telluronevskite (Bi3TeSe2); HSE06; heat of formation -0.28 eV/atom
wurtz-stannite SnCdLi2S4; HSE06; heat of formation -0.97 eV/atom
rhombohedral AgLiF2 [R-3m, #166]; r²SCAN; V/N 11.8 A^3/atom
monoclinic Os35Tb18LaSi36 [C2, #5]; r²SCAN; heat of formation -0.75 eV/atom
double perovskite NbTmBa2O6; HSE06 (remark: 4f levels left out); calculated band gap 4.52 eV
MgCu2-type Fe2Y, (111) surface; r2SCAN+rVV10; E_surf 1.71 J/m²
hexagonal V2N, dilute limit of Be doping; r²SCAN; dissolution energy of beryllium 1.31 eV; dissolution energy of beryllium at saturation 1.84 eV; misfit volume of Be -3.0 Å^3
monoclinic Nb2Mg3O8 [C2/c, #15]; HSE06; calculated direct band gap 5.57 eV; calculated fundamental gap including spin–orbit effects 5.42 eV
monoclinic Ga11Si36C36SbN12 [Cm, #8]; HSE06; calculated band gap 1.33 eV
inverse spinel MgGa2O4 [Imma]; r2SCANh; V/N 10.0 A^3/atom
orthorhombic Ti3C [Immm, #71], dilute limit of Cu doping; r²SCAN; dissolution energy of copper 1.25 eV; dissolution energy of copper at saturation 1.60 eV; misfit volume of Cu -5.9 Å^3; change in heat of solution ΔH_sol on going from the elemental reference to saturation 0.35 eV
monoclinic Ag3TeS [P2_1/c, #14]; r2SCAN+rVV10; crystallographic density Dx 7.22 g/cc; energy above the lowest-energy combination of other phases 29 meV per atom; cohesive energy of the solid 3.08 eV/atom